{"formula": "Ta3VMn8", "sg": "P3m1", "xc": "r2SCAN", "remark": "the magnetic order is undecided", "largest atomic magnetic moment [μB]": 2.61, "saturation magnetization [T]": 0.00, "unsigned degree of spin polarisation at EF [%]": 0.00}
{"formula": "NiIn2GaO6", "sg": "P-6m2", "xc": "r2SCAN", "largest atomic magnetic moment [μB]": 0.81, "saturation magnetization [T]": 0.00, "E(lowest non-FM order) − E(FM) [meV per magnetic atom]": -62}
{"formula": "BiFe3O6", "sg": "Pc", "xc": "r2SCAN+U+rVV10", "largest atomic magnetic moment [μB]": 3.90, "saturation magnetization [T]": 0.00, "E(lowest non-FM order) − E(FM) [meV per magnetic atom]": -228}
{"formula": "Ca2CrNbN4", "sg": "P2/m", "xc": "r2SCAN", "largest atomic magnetic moment [μB]": 2.39, "saturation magnetization [T]": 0.00, "E(lowest non-FM order) − E(FM) [meV per magnetic atom]": -40.1}
{"formula": "TiCr2Ir3", "sg": "P2/c", "xc": "r2SCAN", "largest atomic magnetic moment [μB]": 2.67, "saturation magnetization [T]": 0.00, "unsigned degree of spin polarisation at EF [%]": 0.00, "E(lowest non-FM order) − E(FM) [meV per magnetic atom]": -237}
{"formula": "YFeAl2", "sg": "Cmcm", "xc": "r2SCAN", "largest atomic magnetic moment [μB]": 2.36, "saturation magnetization [T]": 0.33, "unsigned degree of spin polarisation at EF [%]": 38, "E(lowest non-FM order) − E(FM) [meV per magnetic atom]": 10}
{"formula": "NbV2Se2", "sg": "P-3", "xc": "r2SCAN+rVV10", "largest atomic magnetic moment [μB]": 1.72, "saturation magnetization [T]": 0.00, "unsigned degree of spin polarisation at EF [%]": 0.00, "E(lowest non-FM order) − E(FM) [meV per magnetic atom]": -95}
{"formula": "FePdPt9Cr2Te20", "sg": "P3m1", "xc": "r2SCAN", "largest atomic magnetic moment [μB]": 3.24, "saturation magnetization [T]": 0.04, "unsigned degree of spin polarisation at EF [%]": 9, "E(lowest non-FM order) − E(FM) [meV per magnetic atom]": -177}
{"formula": "Re2BrCl7", "sg": "P2/c", "xc": "r2SCAN+rVV10", "largest atomic magnetic moment [μB]": 1.26, "E(lowest non-FM order) − E(FM) [meV per magnetic atom]": -58}
{"formula": "HfNbMn3Ge", "sg": "P63mc", "xc": "r2SCAN", "largest atomic magnetic moment [μB]": 3.02, "saturation magnetization [T]": 0.00, "unsigned degree of spin polarisation at EF [%]": 0.00, "E(lowest non-FM order) − E(FM) [meV per magnetic atom]": -70}
{"formula": "BaCu4O5", "sg": "I4/mmm", "xc": "r2SCAN", "largest atomic magnetic moment [μB]": 0.50, "saturation magnetization [T]": 0.00, "unsigned degree of spin polarisation at EF [%]": 0.00, "E(lowest non-FM order) − E(FM) [meV per magnetic atom]": -87}
{"formula": "AgInO(AsO4)", "sg": "C2/m", "xc": "r2SCAN+rVV10", "largest atomic magnetic moment [μB]": 0.41, "saturation magnetization [T]": 0.00, "E(lowest non-FM order) − E(FM) [meV per magnetic atom]": -22}